DFT results

According to GGA-PBEsol, InAlSb2 [C222, no. 21] has a volume of 24.9 Å³ per atom.

At the GGA-PBEsol level, Ni5AgSn2 [Amm2, no. 38] shows a volume of 13.3 Å³ per atom.

According to GGA-PBEsol, LaLuCu2O2Te2 [P4mm, no. 99] has a formation energy of -1.83 eV per atom.

According to GGA-PBEsol, CaOs2As2 [I4/mmm] has a formation energy of -0.29 eV per atom.

At the EAM (force field) level, full-Heusler TaFe2Al [Fm-3m] (+2.4% biaxial strain in the (110) plane, other dimensions held) shows an energy relative to the unstrained cell of 14.26 meV/atom and a mean in-plane stress, positive in tension of 6.497 GPa.

At the HSE level, CdAs2 (cadmium diarsenide) [I4122, no. 98] (+0.8% uniaxial strain parallel to [001]) (remark: without LO-TO splitting) shows a highest zone-center phonon frequency of 264 cm⁻¹.

At the LAK level, wurtzite ZnS [P63mc] (+2.25% uniaxial strain along [1-100], other dimensions held) shows a theoretical band gap of 3.14 eV. Experiment gives unstrained ZnS (2H, P63mc) a band gap of 3.91 eV (2 K, gap at Gamma).

At the HSE level, KGdTe2 [R-3m] (+1.6% uniaxial strain along [0001]) shows a theoretical band gap of 1.71 eV.